Formula  System  Theory  Adsorption-induced vacuum level shift ΔE_vac (relative to the surface without adsorbate) [eV]
(101) face of alpha-cristobalite SiO2 carrying 4.9 hydroxyls per square nanometre as single silanols  intact adsorbed InEt3, adsorbed at an areal density of 0.61/nm²  r2SCAN on r2SCAN+rVV10 geometries  -0.03